DFT results

[r²SCAN] AlNb2Sc2C2Cl (P-6m2): elongation of the Wulff shape = 1, flatness of the equilibrium crystal habit = 3.29, fraction of the Wulff shape covered by the predominant {hkl} family = 64 %, average surface energy of the equilibrium crystal shape = 0.96 J m⁻², 5 nm particle formation energy = -0.835 eV/atom, ECS sphericity = 0.71
[r²SCAN] intermetallic TaIrSn (F-43m): formation enthalpy = -0.62 eV/atom